Calculated properties

Crystal; Space group; Case; Theory; Result
InCo₂Y₂; Immm; -; DFT-PBEsol; net spin moment 0.1 μ_B/atom
Sn₂Cu₂YBa; P3̄m1; -; DFT-r2SCAN; formation enthalpy -0.6 eV atom⁻¹
HfZr7C4O; R3m; -; DFT-r2SCAN; compression modulus 157 GPa
ZnHgS₂; P6₃mc; in the unit cell of HgZnSe₂; DFT-PBEsol; compression modulus 32 GPa
GaAlBi2; P63mc; -; mTASK; calculated VBM–CBM gap 0.0 eV
PbZrSn₂O₆; P4mm; 2.5 GPa; DFT-PBEsol; electron effective mass 0.34 mₑ
SrZnGe2O6; R-3; -; DFT-HSE06; "calculated Eg (direct) 5.029 eV; harmonic average of the effective mass of holes over crystal directions 1.997 mₑ; Hill-averaged shear modulus GH 56.39 GPa; isotropic Young's modulus in the Voigt–Reuss–Hill (VRH) scheme 145.8 GPa; second-order elastic constant C11 284.3 GPa; second-order elastic constant C12 100.0 GPa"
SrBaP₂F₁₀; Imm2; -; SG4; calculated Eg (direct) 4.612 eV
BiSb₃P₄Se₄; P1; -; MACE-MPA-0+D3(BJ) (machine-learned potential); "Hill-averaged shear modulus GH 12.26 GPa; isotropic Young's modulus in the Voigt–Reuss–Hill (VRH) scheme 30.90 GPa; Poisson's ratio from the Hill-averaged bulk and shear moduli 0.260"
La₂TeS; R3̄m; -; DFT-r2SCAN; formation enthalpy -2.1 eV atom⁻¹
Zn₃Hg₂Te₅; I4̄m2; +1.5% (001) biaxial strain; DFT-r2SCAN; "energy relative to the unstrained structure 2.222 meV/atom; mean in-plane stress (negative in compression) 0.756 GPa"
Mg4SSe2Te; Pmm2; at 2 GPa; SevenNet-l3i5 (machine-learned potential); volume per atom 26 Å3/atom